First-principles data

Within r²SCAN, B on C's site at the Lomer edge dislocation in C (Fd-3m) (Burgers vector 1/2⟨110⟩, line along ⟨110⟩, glide plane (001), core structure: 5/7 ring, one defect per 10.1 Å of line) (remark: this method missed its lab check in Si; the crystal between the cell's cores is strongly sheared) is found to have a segregation energy to the dislocation for charge state -1, sign chosen so that positive means attraction of 1.56 eV. silicon (100)-(2×1) with a single chlorine on each dimer atom, after 0.8 Cl per nm² are replaced by fluorine (in-plane supercell area: 1.18 nm2) was studied in r2SCAN+rVV10 (remark: from a provisional projection), where its ICOHP(F-Si), mean for added F bonded to 1 Si equals -8.15 eV and its average F–Si ICOBI of added F atoms coordinated to 1 Si equals 0.67. O on N's site in beta-Si3N4 (P63/m) (on the 2c site with 3 Si neighbours at a mean 1.73 Å) was studied in r²SCAN, where its Bader charge on O for defect charge state q = +1 equals -1.73 e and its Bader charge on O for defect charge state q = -1 equals -1.69 e. Within transition-state theory on rev-vdW-DF2//r2SCAN+rVV10, the reaction ZrCp(NMe2)3 → Zr(C5H5)(NMe2)2* + NMe2* (ZrCp(NMe2)3 = (cyclopentadienyl)tris(dimethylamido)zirconium) on amorphous HfO₂ with 6.7 OH/nm² (cell footprint 1.19 nm², gas pressure set to 10 Pa) (remark: this method missed its lab check on sticking probabilities; a lower path may exist; includes a rearrangement of the surface; one patch of a glass that a learned potential made; the saddle may be that of another motion; with estimated vibrations) is found to have a log10(k/s⁻¹) from the adsorbed state at 250 °C of -1.9. YMgCu4 (F-43m) ((111) top surface, current in that plane and perpendicular to [10-1], single crystal with fully diffuse surfaces) was studied in r2SCAN + a Boltzmann size-effect model (remark: not checked against measurements; its bulk resistivity comes from a calculation that missed its lab check), where its electrical resistivity at T = 295 K for a square cross-section interconnect line with 5 nm width equals 42.7 uOhm cm, its electrical resistivity at T = 295 K for a square cross-section interconnect line with 10 nm width equals 27.5 uOhm cm and its electrical resistivity at T = 295 K for a square cross-section interconnect line with 20 nm width equals 20.0 uOhm cm. the gas-phase dissociative electron attachment e⁻ + AlMe3(OMe2) → AlMe2(OMe2)⁻ (as loosely held pieces) + CH3 was studied in PBE0-D3(BJ)//ωB97X-D3(BJ) (remark: not checked against measurements), where its thermochemical threshold at 0 K equals 3.21 eV. Within LAK on r2SCAN geometries, a Zn atom (bonded to 3 O; to 4 O without the defect; 2.36 Å from the defect) at an O vacancy holding one H (charge -1; as H on metal; the missing O was bonded to 1 Ga and 3 Zn; nearest metals Ga at 1.7 Å, Zn at 2.0 Å, Zn at 2.5 Å, Zn at 2.6 Å and Zn at 3.3 Å) in non-crystalline In–Ga–Zn oxide with [In]:[Ga]:[Zn] = 1:1:4 (remark: such values missed their lab check; a learned potential made the glass; it may ionize in a larger cell; metals trap two of the electrons, and in HSE06 such forms are almost never as stable as charge +1; includes a lasting rearrangement of the glass) is found to have a C_Q (e²qQ/h) of ⁶⁷Zn of 38.3 MHz. adsorbed AlH(CH₃)F on Al/Rh-terminated RhAl(110) was studied in rev-vdW-DF2 (remark: this method missed its lab check), where its chemisorption or physisorption energy (negative if bound) equals -2.72 eV and its E_f (vs. Al(s), CH₄(g), HF(g), H₂(g)) equals -3.00 eV. tetragonal Zr₅Al₃ (I4/mcm, #140) was studied in r2SCAN+rVV10//rev-vdW-DF2 (remark: a lower electronic state may exist), where its ΔHf(298 K), harmonic approximation equals -0.437 eV per atom. Within r2SCAN + Boltzmann transport with a constant mean free path, orthorhombic K₂Cu₅Te₅ (Cmcm, #63) (r2SCAN-optimized geometry with lattice parameters a < b < c) (remark: not checked against measurements; without dispersion, so weakly bound layers or chains may lie too far apart) is found to have an orbital contribution to the transverse MR ratio (3-axis avg., B·λ = 100 T·nm) of 3.3 %, an orbital contribution to the transverse MR ratio (3-axis avg., B·λ = 1000 T·nm) of 56 %, an orbital Δρ∥/ρ0 averaged over three axes at Bℓ = 100 T·nm of 2.0 % and an orbital Δρ∥/ρ0 averaged over three axes at Bℓ = 1000 T·nm of 9.9 %. Within PBEsol on r2SCAN+rVV10 geometries, rock-salt MgO with 6 Be for Mg in 16 formula units (lowest arrangement found, stress-free, space group P1, pseudocubic axes a ≤ b ≤ c) (remark: not checked against measurements; the rock-salt cell is probably only metastable; the rock-salt cell is far from its ideal form) is found to have an average BEC of Be along a of 1.85 e, a mean Born charge of beryllium in the b direction of 1.83 e, a Born effective charge along c averaged over all Be ions of 1.76 e, an average BEC of Mg along a of 1.81 e, a mean Born charge of magnesium in the b direction of 1.82 e and a Born effective charge along c averaged over all Mg ions of 2.07 e. a (001)-stacked superlattice of SrO and BaO, both in the sodium chloride structure (I4/mmm phase, stress-free 2/1 cation-layer sequence, a ≤ b along the pseudocubic axes) was studied in PBEsol on r2SCAN+rVV10 geometries (remark: not checked against measurements), where its average BEC of Sr along a equals 2.42 e, its mean Born charge of strontium in the b direction equals 2.42 e, its Born effective charge along c averaged over all Sr ions equals 2.50 e, its average BEC of Ba along a equals 2.86 e, its mean Born charge of barium in the b direction equals 2.86 e and its Born effective charge along c averaged over all Ba ions equals 2.61 e. Within PBEsol + Boltzmann transport with electron-phonon scattering, half-Heusler MgNiSb (remark: the same calculation in r2SCAN missed its lab check on Hall coefficients for a constant mean free path) is found to have an ordinary low-field Hall coefficient RH at 295 K (negative for electrons) of 1.81 ×10⁻¹⁰ m³/C and a phonon-limited μH(295 K) of 23 cm² V⁻¹ s⁻¹. Within HSE06 + Boltzmann transport with a constant mean free path, cubic ScRu₃C (Pm3̄m, #221) (DFT-r2SCAN optimised crystal structure) (remark: the same calculation in r2SCAN missed its lab check) is found to have an apparent carrier density 1/(e·abs(⟨RH⟩)) at 295 K of 4.22 ×10²² cm⁻³ and a Hall mobility μH at 295 K per nanometer of mean free path of 0.970 cm² V⁻¹ s⁻¹. the reaction SiBrI2* → SiBrI* + I* on Si/Ti-terminated C54-TiSi2(131) (axes a < b < c) was studied in harmonic transition-state theory on rev-vdW-DF2 (remark: this method missed its lab check on barriers), where its log10 of the forward rate constant in s⁻¹ at 200 °C equals 12.2, its log10 of the forward rate constant in s⁻¹ at 300 °C equals 12.2 and its log10 of the forward rate constant in s⁻¹ at 400 °C equals 12.3. The etch step *NbCl2 + *Cl → NbCl3(g) (the Nb is an adatom, and takes Cl from the terrace) on Nb(110) with 3.3 Cl per nm² on its terrace (1.23 nm² cell) was studied in r2SCAN+rVV10 (remark: not checked against measurements; the open-shell product is less sure), where its reaction energy with the separated products as the final state equals 5.67 eV, its E_des of the gaseous product equals 5.13 eV and its energy to desorb the gaseous product from its lowest-energy adsorbed form found equals 5.35 eV.